Computed values

formula	symmetry	observed	theory	total magnetic moment per atom [μB per atom]
Ni	Fm-3m	saturation moment per atom 0.606 μB (extrapolated to 0 K)	optB86b-vdW	0.58